Compound  Space group  Method  Remark  Result
Ba4 Pd3 Si1  No. 25  r²SCAN  -  elastic constant C44 13.5 GPa; elastic constant C55 9.2 GPa; elastic constant C66 8.5 GPa
PdAu2Ga4  C2/m  r²SCAN  -  elastic constant C11 222 GPa; elastic constant C12 72.3 GPa; elastic constant C13 89.9 GPa; elastic constant C22 80.1 GPa; elastic constant C23 70.4 GPa; elastic constant C33 121 GPa
Pd4 Si1 Y1  No. 65  r²SCAN  -  elastic constant C44 16.2 GPa; elastic constant C55 70.6 GPa; elastic constant C66 41.2 GPa
Au4 Hf1 Pd1  No. 12  r²SCAN  -  elastic constant C11 243 GPa; elastic constant C12 135 GPa; elastic constant C13 139 GPa; elastic constant C22 239 GPa; elastic constant C23 120 GPa; elastic constant C33 267 GPa
Ca2 In3 Pd1  No. 194  r²SCAN  -  elastic constant C11 101 GPa; elastic constant C12 40.4 GPa; elastic constant C13 32.7 GPa; elastic constant C33 125 GPa; elastic constant C44 36.8 GPa
CoV2Se4  C2/m  r²SCAN  -  elastic constant C11 117 GPa; elastic constant C12 31.3 GPa; elastic constant C13 41.6 GPa; elastic constant C22 143 GPa; elastic constant C23 54.5 GPa; elastic constant C33 127 GPa
Ba2 Cu1 N1 Ru1  No. 123  r²SCAN+rVV10  -  elastic constant C11 104 GPa; elastic constant C12 22.2 GPa; elastic constant C13 22.8 GPa; elastic constant C33 298 GPa; elastic constant C44 15.2 GPa; elastic constant C66 16.3 GPa
Ba1 F8 Mg1 Zn2  No. 2  r²SCAN  -  elastic constant C11 82.6 GPa; elastic constant C12 46.0 GPa; elastic constant C13 46.0 GPa; elastic constant C22 90.7 GPa; elastic constant C23 43.6 GPa; elastic constant C33 95.2 GPa
As1 Ge3 P2  No. 12  r²SCAN+rVV10  -  elastic constant C46 15.6 GPa
La2SiO4I2  P-1  r²SCAN+rVV10  -  elastic constant C45 -0.3 GPa; elastic constant C46 0.6 GPa; elastic constant C56 1.0 GPa
Rh2InSn2  Pmmn  r²SCAN  -  elastic constant C44 44.0 GPa; elastic constant C55 50.4 GPa; elastic constant C66 34.1 GPa
Pt6 Si5  No. 11  r²SCAN  -  elastic constant C11 298 GPa; elastic constant C12 164 GPa; elastic constant C13 137 GPa; elastic constant C22 254 GPa; elastic constant C23 135 GPa; elastic constant C33 369 GPa
β-K2CO3  C2/c  r²SCAN  elastically unstable  elastic constant C44 -0.5 GPa; elastic constant C55 18.6 GPa; elastic constant C66 26.5 GPa; elastic constant C15 -17.4 GPa; elastic constant C25 -2.8 GPa; elastic constant C35 -3.9 GPa
Ca1 N1 Te1  No. 14  r²SCAN+rVV10  -  elastic constant C46 -5.8 GPa
Cu1 Ga1 Hg2 Te4  No. 82  r²SCAN+rVV10  -  elastic constant C16 -0.3 GPa
As2 Ca1 O8 Zr1  No. 119  r²SCAN  -  elastic constant C11 258 GPa; elastic constant C12 46.8 GPa; elastic constant C13 98.0 GPa; elastic constant C33 365 GPa; elastic constant C44 69.7 GPa; elastic constant C66 24.9 GPa
Ag2 Cu1 Ge1 S4  No. 31  r²SCAN  -  elastic constant C11 88.8 GPa; elastic constant C12 56.1 GPa; elastic constant C13 38.4 GPa; elastic constant C22 98.6 GPa; elastic constant C23 57.8 GPa; elastic constant C33 120 GPa
Zr5Se4  I4/m  r²SCAN  -  elastic constant C11 115 GPa; elastic constant C12 67.6 GPa; elastic constant C13 61.4 GPa; elastic constant C33 149 GPa; elastic constant C44 53.5 GPa; elastic constant C66 27.9 GPa
C8H13Br2NO4  P21  r²SCAN+rVV10  -  elastic constant C44 7.0 GPa; elastic constant C55 5.3 GPa; elastic constant C66 6.1 GPa; elastic constant C15 -0.5 GPa; elastic constant C25 -1.1 GPa; elastic constant C35 1.5 GPa
Ca1 La1 Zn4  No. 44  r²SCAN  -  elastic constant C44 15.8 GPa; elastic constant C55 26.5 GPa; elastic constant C66 11.9 GPa
La4 Mg3 Sn1  No. 166  r²SCAN  -  elastic constant C11 75.7 GPa; elastic constant C12 24.4 GPa; elastic constant C13 14.8 GPa; elastic constant C33 84.9 GPa; elastic constant C44 17.3 GPa; elastic constant C14 -12.1 GPa
Ag4 Al4 Sc3  No. 71  r²SCAN  -  elastic constant C11 122 GPa; elastic constant C12 54.7 GPa; elastic constant C13 63.1 GPa; elastic constant C22 192 GPa; elastic constant C23 61.8 GPa; elastic constant C33 184 GPa
BiRuO5  P1  r²SCAN+rVV10  -  elastic constant C45 2.9 GPa; elastic constant C46 -2.7 GPa; elastic constant C56 -1.7 GPa
Sr4Cu3In  Pmm2  r²SCAN  -  elastic constant C44 17.8 GPa; elastic constant C55 18.8 GPa; elastic constant C66 17.6 GPa
Na6Cu9(PO4)8  P-1  r²SCAN  -  elastic constant C44 34.1 GPa; elastic constant C55 42.7 GPa; elastic constant C66 36.4 GPa; elastic constant C14 -5.1 GPa; elastic constant C15 3.5 GPa; elastic constant C16 14.5 GPa
Nb1 S1 Se1  No. 186  r²SCAN+rVV10  -  elastic constant C11 173 GPa; elastic constant C12 54.7 GPa; elastic constant C13 9.3 GPa; elastic constant C33 44.2 GPa; elastic constant C44 13.3 GPa
Ag1 Ga1 O8 Se2  No. 12  r²SCAN  -  elastic constant C44 27.6 GPa; elastic constant C55 18.3 GPa; elastic constant C66 37.4 GPa; elastic constant C15 17.0 GPa; elastic constant C25 13.7 GPa; elastic constant C35 16.8 GPa
Al1 Cu2 Pt1  No. 119  r²SCAN  -  elastic constant C11 224 GPa; elastic constant C12 151 GPa; elastic constant C13 171 GPa; elastic constant C33 224 GPa; elastic constant C44 81.0 GPa; elastic constant C66 88.9 GPa
C14H21NO  No. 4  r²SCAN+rVV10  -  elastic constant C11 21.6 GPa; elastic constant C12 11.2 GPa; elastic constant C13 5.1 GPa; elastic constant C22 15.4 GPa; elastic constant C23 9.5 GPa; elastic constant C33 19.0 GPa
YScNiRu  P4mm  r²SCAN  -  elastic constant C11 216 GPa; elastic constant C12 60.1 GPa; elastic constant C13 71.8 GPa; elastic constant C33 202 GPa; elastic constant C44 42.4 GPa; elastic constant C66 47.4 GPa
Ba2 Ca1 Mn1 N4  No. 61  r²SCAN  -  elastic constant C44 27.2 GPa; elastic constant C55 0.0 GPa; elastic constant C66 37.5 GPa
Cu2 La2 O5  No. 2  r²SCAN  -  elastic constant C11 270 GPa; elastic constant C12 108 GPa; elastic constant C13 102 GPa; elastic constant C22 210 GPa; elastic constant C23 92.3 GPa; elastic constant C33 242 GPa